DFT results

Task: estimate the r²SCAN+rVV10 result for monoclinic Ga$_6$SnTe$_{10}$ [#5].
Answer: ΔE$_f$ -0.38 eV/atom

Q: What does r2SCAN meta-GGA give for cubic Sc$_2$RhGa [#225]?
A: The ΔE$_f$ is -0.82 eV/atom.

Task: estimate the r²SCAN+U+rVV10 result for trigonal Rb$_3$KMn$_2$Cl$_8$ [#164].
Answer: ΔE$_f$ -1.94 eV/atom

Q: What does r2SCAN meta-GGA give for monoclinic TlMgRu$_2$O$_8$ [#12]?
A: The ΔE$_f$ is -1.19 eV/atom.